DFT results

Ti₅Se₄ (I4/m, no. 87) | TM (remark: doubtful: it includes the strain energy of another functional's geometry) | enthalpy of formation -1.14 eV per atom
L12 Fe3Pt (Pm-3m) | DFT-r2SCAN | enthalpy of formation -0.16 eV per atom
TiMo₄ (R3̄m, no. 166) | r2SCAN+rVV10 | enthalpy of formation -0.14 eV per atom
Al₂O₃ (P2₁/c, no. 14) | SevenNet-0 (machine-learned potential) | enthalpy of formation -2.97 eV per atom [measured: Al2O3 (rhombohedral, R-3c): formation enthalpy = -1675.7 kJ/mol, or -3.4735 eV/atom (298 K)]
ordered Cd₀.₂₅Mg₀.₇₅S₀.₇₅Se₀.₂₅ (Amm2, no. 38) | optB88-vdW (remark: doubtful: it includes the strain energy of another functional's geometry) | enthalpy of formation -1.38 eV per atom
Ir₂PbGe (Pmc2₁, no. 26) | DFT-PBEsol | enthalpy of formation 0.10 eV per atom
Ca₂ScO₃ (Immm, no. 71) | DFT-r2SCAN | enthalpy of formation -3.14 eV per atom
V2W7 (P-3m1) | DFT-HSE06 (remark: doubtful: it includes the strain energy of another functional's geometry) | enthalpy of formation -0.09 eV per atom
Cs₂RbMnO₄ (Imm2, no. 44) | GAM (remark: doubtful: it includes the strain energy of another functional's geometry) | enthalpy of formation -1.37 eV per atom
SbVS₄ (C2/m, no. 12), atomically thin sheet, thickness 1 layer | r2SCAN+D3(BJ) | enthalpy of formation -0.63 eV per atom
Pt₆Ir₄AlCo (Amm2, no. 38) | DFT (LDA) (remark: not the ground state; doubtful: it includes the strain energy of another functional's geometry) | enthalpy of formation -0.08 eV per atom
Ru9Ir5 (P3m1) | AM05 (remark: doubtful: it includes the strain energy of another functional's geometry) | enthalpy of formation 0.00 eV per atom
KNaCdSnS₄ (I4̄, no. 82) | DFT-r2SCAN | enthalpy of formation -1.02 eV per atom
VW₂Ge₃Si₃ (I4mm, no. 107) | MACE-MPA-0 (machine-learned potential) | enthalpy of formation -0.16 eV per atom
CaGeO₃ wollastonite | GAM (remark: doubtful: it includes the strain energy of another functional's geometry) | enthalpy of formation -2.15 eV per atom [measured: formation enthalpy = -1285.3 kJ/mol (triclinic, 298 K)]
Ba₂NbO₄ (I4/mmm, no. 139) | MACE-MPA-0 (machine-learned potential) | enthalpy of formation -2.84 eV per atom
NiSbO2 (C2221) | TM (remark: doubtful: it includes the strain energy of another functional's geometry) | enthalpy of formation -0.94 eV per atom
Zr₃Ni₄Si₄ (Immm, no. 71) | BEEF-vdW (remark: doubtful: it includes the strain energy of another functional's geometry) | enthalpy of formation -0.87 eV per atom
AgGaO₂ (I4̄2d, no. 122) | DFT-r2SCAN | enthalpy of formation -1.35 eV per atom
SrTaNO₂ (Pmc2₁, no. 26) | DFT-r2SCAN | enthalpy of formation -2.71 eV per atom
Hf6In2S (Fm-3m) | DFT (LDA) (remark: doubtful: it includes the strain energy of another functional's geometry) | enthalpy of formation -0.49 eV per atom
ordered Mg₀.₂Zn₀.₈Se₀.₂Te₀.₅S₀.₃ (Pm, no. 6) | DFT-HSE06 (remark: doubtful: it includes the strain energy of another functional's geometry) | enthalpy of formation -0.81 eV per atom
BaZn2Sb2 (P-3m1) | rMS-RPBEl (remark: doubtful: it includes the strain energy of another functional's geometry) | enthalpy of formation -0.49 eV per atom
rhombohedral BiAlO₃ (R3c, no. 161) | DFT-r2SCAN (remark: doubtful: it includes the strain energy of another functional's geometry) | enthalpy of formation -2.34 eV per atom